Simulation summary

fluorite-type strontium chloride; PET-OMAD-S (machine-learned potential); GH: 14.53 GPa; Young's modulus E in the Hill approximation: 38.50 GPa; elastic stiffness c11: 54.95 GPa; elastic stiffness c12: 35.21 GPa; elastic stiffness c13: 19.54 GPa; elastic stiffness c33: 70.71 GPa; vs lab value: shear modulus = 14.69 GPa (fluorite, 300 K, Hill average from single-crystal constants, resonance), C11 = 70.2 GPa, C12 = 16.4 GPa
Al5N2P2As in Imm2; DFT-PBEsol; wavenumber of the lowest-lying optical phonon at the Brillouin zone centre (negative if imaginary): 82.51 cm⁻¹; ε∞ (isotropic average): 8.175; n_avg (long-wavelength limit, mean over directions): 2.859
SrCu4In in F-43m; SevenNet-0 (machine-learned potential); compression modulus: 79 GPa
Au2BrI in P-42_1m, -1% [110] uniaxial strain; HSE06+D3(BJ); wavenumber of the lowest-lying optical phonon at the Brillouin zone centre (negative if imaginary): 23.21 cm⁻¹